Sr₂Pd₄GeSi₃ (P-4m2); r2SCAN; L* (CIELAB colour) 86; redness (a*) -1; b* coordinate in CIELAB colour space 12; C*_ab 12
Mg3PdPt2Ga3 (P-62m); r2SCAN; L* (CIELAB colour) 89; redness (a*) -2; b* coordinate in CIELAB colour space 6; C*_ab 6
BaSrCa₂In₄ (R-3m); r2SCAN; L* (CIELAB colour) 82; redness (a*) 5; b* coordinate in CIELAB colour space -1; C*_ab 5
ZrIr3Al2 (P4/mmm); r2SCAN; L* (CIELAB colour) 75; redness (a*) -4; b* coordinate in CIELAB colour space -1; C*_ab 4
Sc₂Mg (I4/mmm); r2SCAN; L* (CIELAB colour) 82; redness (a*) -3; b* coordinate in CIELAB colour space 4; C*_ab 5
Ta₆Nb₅W (Immm); r2SCAN; L* (CIELAB colour) 74; redness (a*) 3; b* coordinate in CIELAB colour space -3; C*_ab 4
Ni₃Rh₂Ga₈ (Cmmm); r2SCAN; L* (CIELAB colour) 77; redness (a*) 5; b* coordinate in CIELAB colour space 8; C*_ab 9
Y2Cu6Zn (P-3m1); r2SCAN; L* (CIELAB colour) 84; redness (a*) 1; b* coordinate in CIELAB colour space 9; C*_ab 9
CaGa2Sb2 (P63/mmc); r2SCAN+rVV10; L* (CIELAB colour) 75; redness (a*) -1; b* coordinate in CIELAB colour space -6; C*_ab 6
Y₃ThP₄ (Cmmm); r2SCAN; L* (CIELAB colour) 64; redness (a*) 0.00; b* coordinate in CIELAB colour space -2; C*_ab 2
Ba₂Pd₂Zn (Immm); r2SCAN; L* (CIELAB colour) 73; redness (a*) -3; b* coordinate in CIELAB colour space 6; C*_ab 7
Pd₃CuAg₂ (P-3m1); r2SCAN; L* (CIELAB colour) 81; redness (a*) 0.00; b* coordinate in CIELAB colour space 3; C*_ab 3
Ca3AgGa3Sn2 (P-62m); r2SCAN; L* (CIELAB colour) 84; redness (a*) 0.00; b* coordinate in CIELAB colour space 7; C*_ab 7
Ca₄Mg₃In (R-3m); r2SCAN; L* (CIELAB colour) 83; redness (a*) -3; b* coordinate in CIELAB colour space 3; C*_ab 4
Sr2Pd6InSb (C2/m); r2SCAN; L* (CIELAB colour) 78; redness (a*) 0.00; b* coordinate in CIELAB colour space 0.00; C*_ab 1
TaNb₃Ir₄ (Pmma); r2SCAN; L* (CIELAB colour) 78; redness (a*) 0.00; b* coordinate in CIELAB colour space -2; C*_ab 2
Cs₃Pb₂Cl₉ (P-3m1); r2SCAN+rVV10; L* (CIELAB colour) 38; redness (a*) 10; b* coordinate in CIELAB colour space 5; C*_ab 11
Ti₅Ir₄Ga (P4/mmm); r2SCAN; L* (CIELAB colour) 74; redness (a*) 0.00; b* coordinate in CIELAB colour space -4; C*_ab 4
Tl2O3 (R-3c); r2SCAN; L* (CIELAB colour) 53; redness (a*) 0.00; b* coordinate in CIELAB colour space 0.00; C*_ab 0.00
NiCuSn₂ (P2₁/m); r2SCAN; L* (CIELAB colour) 83; redness (a*) 0.00; b* coordinate in CIELAB colour space 2; C*_ab 2
BiMoS (C2/m); r2SCAN+rVV10; L* (CIELAB colour) 75; redness (a*) 0.00; b* coordinate in CIELAB colour space 1; C*_ab 1
Th2PtP2 (P63/mmc); r2SCAN; L* (CIELAB colour) 69; redness (a*) 7; b* coordinate in CIELAB colour space 8; C*_ab 10
Ag₅Zn₂Sn (I4/mmm); r2SCAN; L* (CIELAB colour) 88; redness (a*) 5; b* coordinate in CIELAB colour space 5; C*_ab 7
GdMnB4 (Pbam); r2SCAN; L* (CIELAB colour) 72; redness (a*) 0.00; b* coordinate in CIELAB colour space 2; C*_ab 2
AuIBr (P-1); r2SCAN+rVV10; L* (CIELAB colour) 60; redness (a*) -7; b* coordinate in CIELAB colour space 15; C*_ab 17
Dy₂Rh₃Ge₅ (Ibam); r2SCAN; L* (CIELAB colour) 72; redness (a*) 0.00; b* coordinate in CIELAB colour space 1; C*_ab 1
BaCu₃P₃ (Pm-3n); r2SCAN; L* (CIELAB colour) 84; redness (a*) -9; b* coordinate in CIELAB colour space 57; C*_ab 58
Ti₂Zn₅Si (Pbam); r2SCAN; L* (CIELAB colour) 76; redness (a*) -2; b* coordinate in CIELAB colour space 3; C*_ab 4
ZrV₂Ru₃ (P4/mmm); r2SCAN; L* (CIELAB colour) 84; redness (a*) 0.00; b* coordinate in CIELAB colour space -2; C*_ab 2
BaAuSn₂ (Cmcm); r2SCAN; L* (CIELAB colour) 75; redness (a*) -1; b* coordinate in CIELAB colour space -1; C*_ab 1
MgNiPdZn (I-4m2); r2SCAN; L* (CIELAB colour) 81; redness (a*) 0.00; b* coordinate in CIELAB colour space 0.00; C*_ab 0.00
CaPt₂O₄ (P4₂/mmc); r2SCAN; L* (CIELAB colour) 70; redness (a*) -8; b* coordinate in CIELAB colour space 41; C*_ab 42